The recoil ejection of TiO from the surface of TiN(100), N→O substituted (2.8 nm⁻²), from the bare surface (Ti at z_top − 0.22 Å (z_top = highest atom), TiO kicked as one unit along the outward normal with its shared ligands, bonded to the surface via 3 Ti-N, 1 Ti-O and 4 O-Ti, A = 0.71 nm², T = 0 K, 11.07 eV recoil, single trajectory) was studied in r2SCAN molecular dynamics, where its change in TiO height from 0 to 9.24 fs equals 0.52 angstrom, its change in TiO height from 0 to 19.42 fs equals 1.05 angstrom, its change in TiO height from 0 to 30.68 fs equals 1.56 angstrom, its change in TiO height from 0 to 43.76 fs equals 2.05 angstrom, its change in TiO height from 0 to 59.07 fs equals 2.52 angstrom and its change in TiO height from 0 to 78.57 fs equals 3.03 angstrom.